Q: What does r2SCAN molecular dynamics give for the recoil ejection of SiO3 from the surface of (10-10) surface of β-phase Si3N4, originally clean, then O-substituted (2 N replaced by 3 O, 3.0 per nm²) (27.13 eV outward normal kick, whole SiO3 moiety with shared ligands, anchored by 1 Si-N and 3 O-Si bonds, Si 1.04 Å below the highest atom, 1.32 nm² cell, 0 K, 1 trajectory)?
A: The maximum slab-atom displacement d_max as the SiO3 clears the surface is 0.87 Å.

Task: estimate the r2SCAN molecular dynamics result for the recoil ejection of CuO from the surface of initially bare Cu(111), then modified (added O: 9.1 per nm²) (kick along the outward normal to the group CuO as a whole with ligands that it shared with its neighbours, which has 6 Cu-Cu, 1 Cu-O and 2 O-Cu bonds to the surface and whose Cu lies 0.75 Å below the highest atom, 0.66 nm² cell at 0 K, one trajectory after a recoil of 11.09 eV) (remark: may be off, as the trajectory didn't conserve energy well).
Answer: maximum slab-atom displacement d_max as the CuO clears the surface 1.29 Å

Task: estimate the r2SCAN molecular dynamics result for the recoil ejection of GeBr2 from the surface of bare p(2×2) buckled-dimer (100) surface of germanium modified by adding 12.5 bromine atoms per square nanometer (one run with GeBr2 recoiling as a unit at an initial 3.29 eV along the outward normal, bound to the surface by 2 Ge–Ge bonds, its Ge starting 1.57 Å below the uppermost atom, 1.28 nm² supercell at 0 K).
Answer: maximum slab-atom displacement d_max as the GeBr2 clears the surface 1.85 Å

Q: What does r2SCAN molecular dynamics give for the recoil ejection of OH from the surface of hydroxylated monoclinic ZrO2(001), 7.5 bridging OH groups per square nanometre (single trajectory, recoil energy 7.275 eV, whole OH group kicked along the outward surface normal, 2 O–Zr bonds to the surface, group's O atom 0.48 Å below the topmost atom, 1.07 nm² cell, 0 K)?
A: The maximum slab-atom displacement d_max as the OH clears the surface is 0.46 Å.